Computed values

Compound & Symmetry & Case & Method & Remark & Work function [eV] \\
\hline
Ta2MoSi2 (100) surface & P4/mbm, tetragonal & 13.1 Å film & N12 & - & 4.3 \\
V7Ru5 (010) surface & Cmmm, orthorhombic & 18.9 Å film & PBEsol & - & 4.8 \\
GdCu & Pm-3m & (110) surface, 14.6 Å film & HSE06 & - & 3.1 \\
CoSn4 (110) surface & I41/acd, tetragonal & 6.5 Å film & PBEsol & - & 4.4 \\
CaYCu2Ga4 (110) surface & Amm2, orthorhombic & 5.3 Å film & r²SCAN & - & 3.9 \\
RhSn2 & I4/mcm & (101) surface, 6.4 Å film & HISS & - & 4.4 \\
WRh & - & thin film exposing the (110) face, about 8 Å thick ({100} on the underlying cubic axes) & PBEsol & - & 4.7 \\
Hf2Ga2Al (100) surface & Fdd2, orthorhombic & 11.6 Å film & BLYP & - & 3.4 \\
NbAuAl (100) surface & I4mm, tetragonal & 8.9 Å film & r2SCAN+SOC & - & 3.9 \\
HfNb2CN2 (110) surface & I4mm, tetragonal & 8.9 Å film & r²SCAN & - & 2.9 \\
CrWN2 & R3m & (11-20) surface, 8.5 Å film & BEEF-vdW & not the ground state & 4.7 \\
β-Ta2N (10-11) surface & - & 10.0 Å film & vdW-DF-cx & - & 3.1 \\